Calculated properties

amorphous mixed oxide of indium, gallium and zinc in the atomic proportions 1:3:2, In atom (with a share of the trapped electrons; neighbours O at 2.12, 2.15, 2.20 and 2.25 Å; nearest metal Ga at 2.64 Å; 2.21 Å from the defect) at an O vacancy (charge 0; the missing O was bonded to 3 In and 1 Ga; nearest metals Ga at 1.7 Å, In at 2.2 Å, In at 2.5 Å, In at 2.6 Å and Zn at 3.1 Å) by LAK on r2SCAN geometries (remark: such values missed their lab check, which had only other elements; a learned potential made the glass) → indium-115 quadrupolar coupling C_Q 227 MHz, EFG asymmetry parameter η 0.10